A Cl atom (in Cl5Si2; bonded to Si; one of 5 alike) of the adsorbed product of the step Ge-H* + Si2Cl6 → Ge-Si(SiCl3)Cl2* + HCl (SiCl3 = trichlorosilyl) on Ge(100)-(2×1), with one H on each dimer atom (coverage 0.78 per nm²) was studied in PBEsol ΔSCF on r2SCAN+rVV10 geometries (remark: its lab check passed, but had no case like this; the product may have lower forms), where its Cl 2p3/2 BE (vs. E_vac of the adsorbate-free surface, one-point calibration to experiment) equals 204.80 eV.